Simulation summary

Task: estimate the BLYP result for rock-salt TiC [Fm-3m].
Answer: density of states N(E) averaged over approximately E_F ± 0.4 eV 0.161 states/eV per atom

Task: estimate the r²SCAN result for Al2SnGeSe3S [Cm].
Answer: density of states N(E) averaged over approximately E_F ± 0.4 eV 0.268 states/eV per atom and max. Γ phonon freq. (computed cell) 453.9 cm-1

Task: estimate the rMS-RPBEl result for MgAgS2O6 [C2/m].
Answer: density of states N(E) averaged over approximately E_F ± 0.4 eV 0.264 states/eV per atom

Task: estimate the HSE result for BaPt4O8 [R-3m] (remark: doubtful: a missing or small moment may come from starting with too little spin, or none).
Answer: density of states N(E) averaged over approximately E_F ± 0.4 eV 0.402 states/eV per atom